At the PBEsol+DMFT level, a neutral oxygen vacancy in LaCu₂O₄ (I4₁/a) (28-atom supercell) shows a largest persistent d-electron local moment in the paramagnet of 0.549 μB and a largest instantaneous d-shell magnetic moment of 0.901 μB.
At the PBEsol level, Ti₂RuCoSi₂ (010) (Pmn2₁) (film 12.2 angstroms in thickness) shows a work function φ of 4.83 eV.
At the rVV10 level, P substituting for Se in CoSe (P-3m1) (1 in 18) shows a mean density of states in a window of roughly ±0.4 eV centred on E_F of 1.046 states/eV per atom.
According to r2SCAN, Co2NiPtB4 (Cm) has a mean Ni–neighbor distance (7 nearest neighbors) of 2.205 Å and a mean Pt–neighbor distance (7 nearest neighbors) of 2.245 Å.
According to LDA, a neutral silver vacancy (site 3 of 3) in Ag₅Zn₂Ga₄ (P1̄) (33-atom supercell) has a mean density of states in a window of roughly ±0.4 eV centred on E_F of 0.284 states/eV per atom.
According to PET-MAD-S 1.6 (machine-learned potential), a neutral Cu-on-Ti antisite in Ti3Cu4Ge2 (P31m) (27-atom cell, from the pure elements) has a defect formation energy of 1.88 eV.
At the HSE06 level, germanium replacing tin (3-fold site) in monoclinic SnF₂ (6.25% Ge-doped) shows a lattice parameter a of 13.71 Å, a b lattice parameter of 5.144 Å, a c-axis length of 14.05 Å, an average distance from the impurity site to the 3 nearest atoms of 1.879 Å and a ΔV_atom/V_atom of 0.151 %.
According to HSE06, Ti₅Pd (P2/m) has a calculated band gap of 0.00 eV.
At the PBEsol level, TiNb₅W₂Co₄ (I4/mmm) shows a mean density of states in a window of roughly ±0.4 eV centred on E_F of 1.109 states/eV per atom, a near-E_F spin polarization of 1.06 %, a maximum local spin moment of 0.334 μB and a mixing energy relative to Ti₃WCo₂ and Nb₃WCo₂ in the P4/mmm structure of -12.30 meV/atom.
At the PET-OMAD-S (machine-learned potential) level, sulfur replacing arsenic (site 1 of 2) in Ga₂Al₂As₃Sb (Cmm2) (1 out of 12) shows a ΔE_sub of -0.50 eV.
According to r2SCAN, a neutral gallium vacancy in MgLaPd₂Ga (I4̄m2) (25-atom supercell) has a mean outward relaxation of the nearest neighbours around the defect of -0.021 Å and a displacement d_max of the most displaced host atom of 0.280 Å.
According to HSE06, CaAg₂Ga (100) (Pnma) (film 11.6 angstroms in thickness) (remark: doubtful) has a mean density of states in a window of roughly ±0.2 eV centred on E_F of 0.345 states/eV per atom.
At the PBEsol level, neutral antisite ruthenium on the iridium sublattice (site 3 of 3) in RuIr₃ (C2/m) (32-atom supercell, Ir-rich conditions) shows a defect formation energy of 0.11 eV.
According to PBEsol, lead replacing bismuth in Bi₂Se₃O₁₀ (C2/c) (1 out of 4) has a net spin magnetisation per cell of 1 μB and a maximum local spin moment of 0.200 μB.
According to LDA, NiAg3Cu2Al8 (Pm) (remark: doubtful: it includes the strain energy of another functional's geometry) has an enthalpy of formation of -0.12 eV/atom.
At the rev-vdW-DF2 level, a (001) film of In2HfO5 (about 11 Å thick (on the ordered crystal's own axes), with Ga for the outermost In) shows an ionization potential of 7.10 eV.
According to r2SCAN, InAlS₂ (I4/mcm) has a mean density of states in a window of roughly ±0.2 eV centred on E_F of 0.036 states/eV per atom.
According to PBEsol, LiFeN (100) (Pmn2₁) (film 5.7 angstroms in thickness) has a net magnetic moment μ of 0.31 Bohr magnetons per atom.
At the PBEsol level, Ga₂S₂Te (Cc) (remark: without LO-TO splitting) shows a highest Γ-point phonon frequency of 376 1/cm.
At the r2SCAN+rVV10+SOC level, Pb₄CdS₃Se₂ (112̄0) (R3m) (film 6.2 angstroms in thickness) (remark: doubtful: it includes the strain energy of another functional's geometry) shows a γ_surf of 0.57 J/m2.
At the r2SCAN level, La₂Y₃ (112̄0) (R3̄m) (film 5.4 angstroms in thickness) shows a mean density of states in a window of roughly ±0.2 eV centred on E_F of 1.665 states/eV per atom.
At the HSE06 level, La₂Se₃ (P2₁/m) shows a calculated lowest direct band-gap energy E_dir of 1.431 eV. As measured, La2Se3 (I-43d) has a band gap of 2.3 eV.
According to TM, MgRh₃In₂ (110) (P4/mmm) (film 4.5 angstroms in thickness) has a work function φ of 4.39 eV.
At the r2SCAN+SOC level, W₃Si₄ (100) (I4/mmm) (film 7.9 angstroms in thickness) shows a γ_surf of 3.01 J/m2.
According to SevenNet-0 (machine-learned potential), titanium replacing platinum in L12 PtCu₃ (1 out of 8) has a ΔE_sub of 0.15 eV.
At the rev-vdW-DF2 level, LaY₆LuSi₈ (Cm) (remark: doubtful: it includes the strain energy of another functional's geometry) shows a mixing energy relative to LaY₃Si₄ and Y₃LuSi₄ in the Cm structure of -3.196 meV/atom.
According to HSE06, SrPdPt₂O₆ (Cmmm) has a calculated largest energy gap near the Fermi level of 1.623 eV and a calculated E_LUMO − E_HOMO of 1.623 eV.
According to PET-MAD-S 1.6 (machine-learned potential), phosphorus replacing tellurium in La₃Te₂S (P3̄m1) (1 out of 8) has a ΔE_sub of -0.13 eV.
According to LDA, phosphorus replacing oxygen (next to 3 Ca and 3 Mg) in Ca₂MgO₃ (P3̄m1) (1 out of 12) has a net spin magnetisation per cell of 1 μB and a maximum local spin moment of 0.679 μB.
According to PBEsol, copper replacing palladium (site 4 of 4) in TaPd₃ (P2₁/m) (1 out of 24) has a ΔE_sub of 0.76 eV.
According to r2SCAN, sulfur replacing phosphorus (site 2 of 4) in In₆GaP₇ (P1) (1 out of 14) (remark: doubtful) has a ΔE_sub of 0.28 eV.
According to PBEsol, a neutral rhodium vacancy in SrPdRhGe₂ (P4/nmm) (30-atom supercell) has a mean density of states in a window of roughly ±0.4 eV centred on E_F of 0.491 states/eV per atom.